First-principles data

| Compound | Symmetry | Method | Calculated min. direct gap [eV] |
|---|---|---|---|
| Ba4Ge2N4Br2ICl | P1, #1 | HSE | 4.047 |